First-principles data

1. reaction Ti(CH3CH(CH3)O)3(CH3C(CH3)O)* → Ti(CH3CH(CH3)O)3* + CH3C(CH3)O* on N/Ti-terminated TiN(100): harmonic transition-state theory on RPBE//rev-vdW-DF2 log₁₀ of the forward rate constant kf (s⁻¹) at 200 °C 5.7, log₁₀ of the forward rate constant kf (s⁻¹) at 300 °C 7.6, log₁₀ of the forward rate constant kf (s⁻¹) at 400 °C 8.9, log10(k_rev/s⁻¹) at 300 °C, per site at unit coverages 6.1
2. splitting of adsorbed H₂ into 2 adsorbed hydrogen atoms on the ruthenium (0001) surface carrying 5.9 C₂H₅ species per square nanometer, 1.02 nm² cell: harmonic transition-state theory on RPBE//rev-vdW-DF2 (remark: a stray imaginary mode, so a lower structure may lie near; an adsorbed state may be short-lived; getting through the layer probably has a higher barrier; no saddle, as the path falls straight to the products) log₁₀ of the forward rate constant kf (s⁻¹) at 200 °C 9.5, log₁₀ of the forward rate constant kf (s⁻¹) at 300 °C 9.7, log₁₀ of the forward rate constant kf (s⁻¹) at 400 °C 9.8
3. MoO(OH)Cl₂* dissociation to MoO₂Cl₂* + H* at the (321) surface of molybdenum: harmonic transition-state theory on rev-vdW-DF2 (remark: this method missed its lab check on barriers) log₁₀ of the forward rate constant kf (s⁻¹) at 200 °C 6.3, log₁₀ of the forward rate constant kf (s⁻¹) at 300 °C 7.4, log₁₀ of the forward rate constant kf (s⁻¹) at 400 °C 8.2, log10(k_rev/s⁻¹) at 300 °C, per site at unit coverages -0.5
4. reaction Ni(CH3CH(CH3)NC(CH2)NCH(CH3)CH3)(iPr-amd)* → Ni(iPr-amd)* + CH3CH(CH3)NC(CH2)NCH(CH3)CH3* on Ni/Si-terminated NiSi(111), iPr-amd: N,N'-diisopropylacetamidinate: harmonic transition-state theory on rev-vdW-DF2 (remark: this method missed its lab check on barriers; the barrier may be far too high, as the path may not begin at the reactant's lowest pose) log₁₀ of the forward rate constant kf (s⁻¹) at 200 °C 6.8, log₁₀ of the forward rate constant kf (s⁻¹) at 300 °C 8.0, log₁₀ of the forward rate constant kf (s⁻¹) at 400 °C 8.9, log10(k_rev/s⁻¹) at 300 °C, per site at unit coverages -6.1
5. the reaction CH3CO* → CH3* + CO* on Ir(211): harmonic transition-state theory on r2SCAN+rVV10//rev-vdW-DF2 (remark: the same calculation in rev-vdW-DF2 missed its lab check on barriers) log₁₀ of the forward rate constant kf (s⁻¹) at 200 °C 4.0, log₁₀ of the forward rate constant kf (s⁻¹) at 300 °C 5.7, log₁₀ of the forward rate constant kf (s⁻¹) at 400 °C 6.8, log10(k_rev/s⁻¹) at 300 °C, per site at unit coverages -4.1
6. CH₃C(O)N* + O* -> CH₂C(O)N* + OH* on Cu (111): harmonic transition-state theory on RPBE//rev-vdW-DF2 log10 of the forward rate coefficient in s⁻¹ per surface site at 200 °C, for unit coverages of the reactants -0.1, log10 of the forward rate coefficient in s⁻¹ per surface site at 300 °C, for unit coverages of the reactants 2.0, log10 of the forward rate coefficient in s⁻¹ per surface site at 400 °C, for unit coverages of the reactants 3.5, log10(k_rev/s⁻¹) at 300 °C, per site at unit coverages 11.5
7. decomposition of surface-bound CH₂NC(CH₂)N to surface-bound CH₂CN and CH₂N on silicon-terminated NiSi₂(111): harmonic transition-state theory on r2SCAN+rVV10//rev-vdW-DF2 (remark: the same calculation in rev-vdW-DF2 missed its lab check on barriers) log₁₀ of the forward rate constant kf (s⁻¹) at 200 °C 6.2, log₁₀ of the forward rate constant kf (s⁻¹) at 300 °C 7.7, log₁₀ of the forward rate constant kf (s⁻¹) at 400 °C 8.7, log10(k_rev/s⁻¹) at 300 °C, per site at unit coverages 9.1
8. decomposition of surface-bound SiClCH₃ to surface-bound CH₃ and SiCl on silicon-terminated Mo₃Si(110): harmonic transition-state theory on RPBE//rev-vdW-DF2 log₁₀ of the forward rate constant kf (s⁻¹) at 200 °C -0.7, log₁₀ of the forward rate constant kf (s⁻¹) at 300 °C 1.6, log₁₀ of the forward rate constant kf (s⁻¹) at 400 °C 3.2, log10(k_rev/s⁻¹) at 300 °C, per site at unit coverages 1.5